an O vacancy with added H and OH near the interface of SiO2 on Si(001) (model 3) (0.3 Å into the Si from interface 1) was studied in r2SCAN (remark: one site in one model; a lower structure may be missing; not checked against measurements), where its passivation reaction energy (negative if exothermic) exchanging atoms with H2 molecules and O2 molecules at a Fermi level at mid-gap of Si equals -3.83 eV and its passivation reaction energy (negative if exothermic) from H2O (Fermi level at mid-gap of Si) equals -1.35 eV.